First-principles data

| Crystal | Symmetry | Theory | Mass per unit volume [g/cm3] | Energy above the convex hull of competing phases [meV/atom] | Cohesive energy E_c [eV per atom] |
|---|---|---|---|---|---|
| cubic Zr3Pt3Sb4 | I-43d, #220 | DFT-r2SCAN | 10.61 | 64 | 5.34 |
| CsBi3O5 | R3m | DFT-r2SCAN | 4.82 | 328 | 3.45 |